Co(SiF₃)(CO)₄ as a crystalline solid, molecular crystal, space group Cmce, 4 formula units per primitive cell / rev-vdW-DF2 / mean Co-C bond length: 1.788 Å / mean Co-Si bond length: 2.234 Å / shortest intermolecular F-C contact: 3.05 Å / shortest intermolecular F-F contact: 2.86 Å / shortest intermolecular Si-O contact: 3.63 Å / shortest intermolecular Co-F contact: 3.60 Å
silicon-I, 300 K, relaxation-time approximation / PBEsol (partly with r²SCAN force constants) + Boltzmann transport (3- and 4-phonon and isotope scattering) / phonon frequency (below which 10% of the heat is carried): 0.85 THz / phonon frequency (below which 50% of the heat is carried): 2.5 THz / phonon frequency (below which 90% of the heat is carried): 5.8 THz
a-InGaZnO₄ model prepared by cooling at 270 K/ps, Zn atom (bonded to 4 O at 1.93 to 2.08 Å), defect-free, quenched sample 4 / HSE06 on r²SCAN geometries (remark: such values missed their lab check; a learned potential made the glass) / quadrupole coupling C_Q of ⁶⁷Zn: -19.4 MHz
the reaction Pt(CH2)(CH3)(cod)* → Pt(CH3)(cod)* + CH2* on Si-terminated PtSi(011) (axes b < a < c), cod: 1,5-cyclooctadiene / r²SCAN+rVV10//rev-vdW-DF2 (remark: the same calculation in rev-vdW-DF2 missed its lab check) / activation barrier from the adsorbed reactant: 1.15 eV
electron-impact fragmentation of SiF₂I₂ gas into the cation SiF₂I⁺ and the atomic anion I⁻ / PBE0-D3(BJ)//ωB97X-D3(BJ) (remark: not checked against measurements) / thermochemical threshold energy at 0 K: 8.40 eV
the gas-phase dissociative electron attachment e⁻ + GaMe2Et → GaMeEt⁻ + CH3 / r²SCAN-D4//ωB97X-D3(BJ) (remark: not checked against measurements) / thermochemical threshold energy at 0 K: 2.04 eV
gas-phase dissociation InH(NMe2) → InH + NMe2 / CCSD(T)//ωB97X-D3(BJ) (remark: not checked against measurements) / bond dissociation energy at 0 K: 1.10 eV
Ru in P63/mmc, free-standing 0.68 nm thick (11-20) film, 5 atomic layers / RPBE on rescaled r²SCAN geometries (remark: this method missed its lab check on elements' work functions) / work function: 4.30 eV